Simulation summary

Within RPBE, a (211)-oriented tetragonal CoNb₄Si surface in P4/mcc is found to have an E_ads(H) from RPBE of -0.89 eV, an E_ads(N) from RPBE of -2.24 eV and a RPBE adsorption energy difference E_ads(H) − E_ads(N) of 1.35 eV.

Within r2SCAN+rVV10, triclinic PtCd₈Hg₇Te₈S₈ in P1 (non-spin-polarized) is found to have a formation energy from the elements of -0.4 eV atom⁻¹.

Within HSE06, orthorhombic LaPS in Pnma is found to have a magnetic moment per atom of 0.0 Bohr magnetons per atom.

orthorhombic Sn₂ZnO₅ in Cmcm was studied in r2SCAN, where its average volume per atom equals 13 A^3/atom.

Within r2SCAN+rVV10, HgZn4Se5 in R3m is found to have a magnetic moment per atom of 0.0 Bohr magnetons per atom.

Within r2SCAN, hexagonal Ga₅Ba₅Sb in P6̄m2 is found to have a mass density of 5.65 g cm⁻³, a ΔE vs. competing phases of 16 meV per atom, an E_coh of 3.15 eV atom⁻¹ and an electronic DOS g(E_F) of 0.23 per eV per atom.

Within r2SCAN, monoclinic Al₂InP₃ in Cc is found to have a formation energy from the elements of -0.6 eV atom⁻¹.

ThBi in Pm-3m was studied in r2SCAN+rVV10, where its shear modulus μ equals 38 GPa and its Young's modulus of elasticity equals 97 GPa.

a (0001)-oriented trigonal Sr₂H₃I surface in P3̄m1 was studied in r2SCAN+rVV10 (remark: may be polar), where its surface energy γ equals 1.2 J/m2.

Within r2SCAN, a (101̄0)-oriented Mn5Si3-type Y₅Si₃ surface is found to have a surface energy γ of 1.3 J/m2.

LuTaO4 in P2/c was studied in HSE06, where its theoretical min. direct gap equals 6.16 eV, its mass density equals 9.39 g cm⁻³ and its ΔE vs. competing phases equals -60 meV per atom. Experimentally, LuTaO4 (phase not stated) has a density of 9.75 g/cm³.

half-Heusler HfNiSn in F-43m was studied in r2SCANh, where its magnetic moment per atom equals 0.0 Bohr magnetons per atom.